First-principles data

Te$_{2}$O$_{5}$ (ditellurium pentoxide) (P2$_{1}$) by derived from diffusion Monte Carlo on cohesion (with LDA's fixed nodes) and from the RPA on formation and cohesion (on r2SCAN's orbitals) → shortfall of the RPA's cohesive energy -0.07 eV per atom
MgSiAsP (I2$_{1}$2$_{1}$2$_{1}$) by derived from diffusion Monte Carlo on cohesion (with LDA's fixed nodes) and from the RPA on formation and cohesion (on r2SCAN's orbitals) → shortfall of the RPA's cohesive energy 0.13 eV per atom
Al$_{2}$Mg$_{2}$Se$_{4}$S (P$\bar{3}$m1) by derived from diffusion Monte Carlo on cohesion (with LDA's fixed nodes) and from the RPA on formation and cohesion (on r2SCAN's orbitals) → shortfall of the RPA's cohesive energy 0.26 eV per atom
NaB$_{3}$H$_{8}$ (sodium octahydrotriborate) (Pmn2$_{1}$) by derived from diffusion Monte Carlo on cohesion (with LDA's fixed nodes) and from the RPA on formation and cohesion (on r2SCAN's orbitals) → shortfall of the RPA's cohesive energy 0.17 eV per atom
MgO (magnesium oxide) (Fm$\bar{3}$m) by derived from diffusion Monte Carlo on cohesion (with LDA's fixed nodes) and from the RPA on formation and cohesion (on r2SCAN's orbitals) → shortfall of the RPA's cohesive energy 0.16 eV per atom
BN (boron nitride) (P6$_{3}$/mmc) by derived from diffusion Monte Carlo on cohesion (with LDA's fixed nodes) and from the RPA on formation and cohesion (on r2SCAN's orbitals) → shortfall of the RPA's cohesive energy 0.34 eV per atom
LiMgAlF6 (P321) by derived from diffusion Monte Carlo on cohesion (with LDA's fixed nodes) and from the RPA on formation and cohesion (on r2SCAN's orbitals) → shortfall of the RPA's cohesive energy 0.24 eV per atom
Ba2CaP2 (Ibam) by derived from diffusion Monte Carlo on cohesion (with LDA's fixed nodes) and from the RPA on formation and cohesion (on r2SCAN's orbitals) → shortfall of the RPA's cohesive energy 0.10 eV per atom
CaSb$_{2}$F$_{8}$ (C2/m) by derived from diffusion Monte Carlo on cohesion (with LDA's fixed nodes) and from the RPA on formation and cohesion (on r2SCAN's orbitals) → shortfall of the RPA's cohesive energy 0.21 eV per atom
SrSiO3 (Pm-3m) by derived from diffusion Monte Carlo on cohesion (with LDA's fixed nodes) and from the RPA on formation and cohesion (on r2SCAN's orbitals) → shortfall of the RPA's cohesive energy 0.24 eV per atom
downeyite (selenium dioxide) by derived from diffusion Monte Carlo on cohesion (with LDA's fixed nodes) and from the RPA on formation and cohesion (on r2SCAN's orbitals) → shortfall of the RPA's cohesive energy 0.12 eV per atom
LiSCN (lithium thiocyanate) (Pnma) by derived from diffusion Monte Carlo on cohesion (with LDA's fixed nodes) and from the RPA on formation and cohesion (on r2SCAN's orbitals) → shortfall of the RPA's cohesive energy 0.24 eV per atom